CaSn2P2 (R-3m) by r²SCAN => net moment 0.00 μB per atom
YNiGa (Pnma) by r²SCAN => net moment 0.00 μB per atom
CdI (P-3m1), compare: mixture by LDA => volume in LDA 34.51 Å³ per atom, formation energy in LDA -0.335 eV per atom
KGaO2 (I-42d) by r²SCAN+rVV10 => bulk modulus 71 GPa
Ba6CaZr(BO3)6 (R-3) by HSE06 => calculated least direct gap 5.97 eV
CaSnN2 (I4_1/amd) by HSE06 => net moment 0.00 μB per atom
LiCuSi2B12 (Cc), (0 1 0)-oriented surface by r²SCAN => ionization potential 4.57 eV
CaNdNiTaO6 (P2_1) by r²SCAN+U => bulk modulus 168 GPa
LiCd3InS5 (Pm), (001) surface, against: CdS by HSE06, as a correction to r²SCAN+rVV10 => ionisation energy by HSE06 7.16 eV, electron affinity by HSE06 5.06 eV
Zn2AuInS4 (R-3m), (10-14)-oriented surface by r²SCAN => ionization potential 5.91 eV
Rh2GaAs (P2_1) by r²SCAN+rVV10 => density 10.05 g/cm³, cohesive energy 4.97 eV/atom, states at Fermi level 0.148 per eV per atom
Ac4Ti3O12 (R-3) by r²SCAN => net moment 0.00 μB per atom